Task: estimate the band alignment (HSE06, as a correction to r2SCAN+rVV10) result for the orthorhombic holmium orthoferrite (100) surface [Pnma] (remark: about 0.3 eV more on a face of like energy; 4f levels left out).
Answer: HSE06 valence band offset Ev(Si) − Ev(material) for the most stable surface 1.38 eV

Task: estimate the band alignment (HSE06, as a correction to r2SCAN+rVV10) result for the orthorhombic calcium titanate (100) surface [Pnma] (remark: about 0.3 eV less on a face of like energy).
Answer: HSE06 valence band offset Ev(Si) − Ev(material) for the most stable surface 2.08 eV